DFT results

Compound, Symmetry, Case, Method, Remark, Result
ordered In₀.₅Al₀.₅Te, #140, started as I4/mcm, DFT-LDA, -, calculated band gap 0.00 eV
Cs₃Cl₂Br, #187, +0.8% uniaxial strain along [0001], PET-OMat-S (machine-learned potential), -, cell volume per atom 46.3 A^3/atom
NiAs-type zirconium monotelluride, -, -, DFT (PBEsol), doubtful, mean carrier speed at the Fermi energy 3.289 10⁵ m/s
MgGaInSe2STe, P1, -, r2SCAN meta-GGA, -, cell volume per atom 27.9 A^3/atom
RbCuWO₄, #82, "+3% biaxial strain in the (001) plane, other dimensions held", DD-r2SCANH, -, "calculated direct gap Eg,dir 4.792 eV"
C₂N₄O₄Se₃, #15, -, HSE06+D3, -, cell volume per atom 17.0 A^3/atom
GeSi₈C₃, #156, -, PET-OMAD-S (machine-learned potential), -, elastic stiffness constant C44 63.00 GPa; Poisson's ratio νH in the Hill approximation 0.284; estimated Vickers hardness (empirical correlation) 8.565 GPa; polycrystalline longitudinal elastic wave velocity vl 7.755 km s⁻¹; polycrystalline shear wave velocity 4.257 km s⁻¹; Debye temperature (elastic) 576.3 K
Zr₆SiSb₂, #189, -, PET-OMAD-S (machine-learned potential), -, lowest Γ-point phonon frequency excluding acoustic modes (imaginary reported as negative) 85.51 1/cm
C15H30InN3O3S3, P-1, -, rVV10, doubtful: the cell isn't fully relaxed, hole eff. mass (directional harmonic avg.) 4.741 m0
In₂ZrCl₆, #162, at 4.5 GPa, vdW-DF-cx, -, calculated band gap 1.31 eV
Ru₁₁Si₅, #221, -, PBEsol+DMFT, -, largest lasting magnetic moment of any d shell in the paramagnetic regime 0.614 μB; highest instantaneous on-site magnetic moment of the d electrons 1.641 μB; m*/m_band 1.478
MoRh6Sn, P4/mmm, +2% biaxial strain in the (001) plane, r2SCAN meta-GGA, -, out-of-plane strain normal to (001) -1.974 %